DFT (r2SCAN) predicts that cubic LiBa2TcO6 [Fm-3m, #225] has a formation energy per atom of -2.41 eV/atom.
In experiments on SiC (phase not stated), the formation enthalpy is -15 kcal/mol (298 K). r2SCAN+rVV10 gives 2H-silicon carbide [P63mc, #186] a formation energy per atom of -0.32 eV/atom.